First-principles data

gaseous AlEt2Cl (name: chlorodiethylaluminium) was studied in G0W0@ωB97X-D3(BJ)//ωB97X-D3(BJ) (remark: not checked against measurements), where its IE of occupied level 2, numbered from the top with degenerate levels merged equals 11.1 eV, its IE of occupied level 3, numbered from the top with degenerate levels merged equals 11.8 eV, its IE of occupied level 4, numbered from the top with degenerate levels merged equals 12.6 eV, its IE of occupied level 5, numbered from the top with degenerate levels merged equals 12.9 eV, its IE of occupied level 6, numbered from the top with degenerate levels merged equals 13.3 eV and its IE of occupied level 7, numbered from the top with degenerate levels merged equals 13.5 eV.
Within G0W0@ωB97X-D3(BJ)//ωB97X-D3(BJ), gaseous AlMe2(acac) (name: (acetylacetonato)dimethylaluminium) (remark: not checked against measurements) is found to have an IE of occupied level 2, numbered from the top with degenerate levels merged of 9.8 eV, an IE of occupied level 3, numbered from the top with degenerate levels merged of 10.8 eV, an IE of occupied level 4, numbered from the top with degenerate levels merged of 10.9 eV, an IE of occupied level 5, numbered from the top with degenerate levels merged of 12.4 eV, an IE of occupied level 6, numbered from the top with degenerate levels merged of 12.9 eV and an IE of occupied level 7, numbered from the top with degenerate levels merged of 13.2 eV.
Within G0W0@ωB97X-D3(BJ)//ωB97X-D3(BJ), gaseous In(SH)3 (name: tris(sulfanyl)indium) (remark: not checked against measurements) is found to have an IE of occupied level 2, numbered from the top with degenerate levels merged of 10.6 eV, an IE of occupied level 3, numbered from the top with degenerate levels merged of 10.8 eV, an IE of occupied level 4, numbered from the top with degenerate levels merged of 12.9 eV, an IE of occupied level 5, numbered from the top with degenerate levels merged of 14.2 eV, an IE of occupied level 6, numbered from the top with degenerate levels merged of 14.8 eV and an IE of occupied level 7, numbered from the top with degenerate levels merged of 22.0 eV.
gaseous GaMe2(NEtMe) (name: (ethylmethylamido)dimethylgallium) was studied in G0W0@ωB97X-D3(BJ)//ωB97X-D3(BJ) (remark: not checked against measurements), where its IE of occupied level 2, numbered from the top with degenerate levels merged equals 9.9 eV, its IE of occupied level 3, numbered from the top with degenerate levels merged equals 10.6 eV, its IE of occupied level 4, numbered from the top with degenerate levels merged equals 12.2 eV, its IE of occupied level 5, numbered from the top with degenerate levels merged equals 12.9 eV, its IE of occupied level 6, numbered from the top with degenerate levels merged equals 13.6 eV and its IE of occupied level 7, numbered from the top with degenerate levels merged equals 13.9 eV.
Within G0W0@ωB97X-D3(BJ)//ωB97X-D3(BJ), gaseous ZnMe(GeH3) (name: (germyl)(methyl)zinc) (remark: not checked against measurements) is found to have an IE of occupied level 2, numbered from the top with degenerate levels merged of 11.5 eV, an IE of occupied level 3, numbered from the top with degenerate levels merged of 11.8 eV, an IE of occupied level 4, numbered from the top with degenerate levels merged of 13.7 eV, an IE of occupied level 5, numbered from the top with degenerate levels merged of 16.7 eV, an IE of occupied level 6, numbered from the top with degenerate levels merged of 17.0 eV and an IE of occupied level 7, numbered from the top with degenerate levels merged of 18.0 eV.